{"formula": "InGaZnO4 (amorphous)", "case": "In atom (bonded to 6 O at 2.13 to 2.52 Å), defect-free, quenched sample 1", "xc": "HSE06 on r2SCAN geometries", "remark": "such values missed their lab check, which had only other elements; a learned potential made the glass", "quadrupole coupling C_Q of ¹¹⁵In [MHz]": 175}